DFT results

Zn₄TeSe₂S (#121) by DFT-r2SCAN => ion-clamped dielectric constant 6.58, ionic contribution to the dielectric constant 3.14, refractive index n 2.57, birefringence Δn 0.012, reflectivity below the band gap 0.193, αel 28.9 Å³ per formula unit
GaVO3 (Cmcm) by r2SCAN+U and HSE06 => ion-clamped dielectric constant 4.48, ionic contribution to the dielectric constant 7.61, refractive index n 2.12, birefringence Δn 0.073, reflectivity below the band gap 0.128, αel 6.47 Å³ per formula unit
Bi₂Sr₂Ba₂O (#139) by r2SCAN and r2SCAN+rVV10 => ion-clamped dielectric constant 8.50, ionic contribution to the dielectric constant 18.2, refractive index n 2.92, birefringence Δn 0.238, reflectivity below the band gap 0.239, αel 40.2 Å³ per formula unit
Hg2Cd3SeS4 (I-4m2) by r2SCAN and r2SCAN+rVV10 => ion-clamped dielectric constant 7.54, ionic contribution to the dielectric constant 6.27, refractive index n 2.75, birefringence Δn 0.135, reflectivity below the band gap 0.217, αel 42.4 Å³ per formula unit